{"formula": "brannerite-type magnesium metavanadate", "xc": "HSE06, on the structure from r2SCAN", "ion-clamped dielectric constant from the HSE06 hybrid functional": 4.32}
{"formula": "AlTcReB₂", "sg": "Cmcm", "case": "spin-orbit: if heavy", "xc": "Ziman's formula (on r2SCAN's electron-phonon coupling, with PBEsol's spin-orbit correction)", "temperature coefficient of the phonon-limited resistivity at 300 K (r2SCAN, with any spin-orbit correction) [% per K]": 0.384}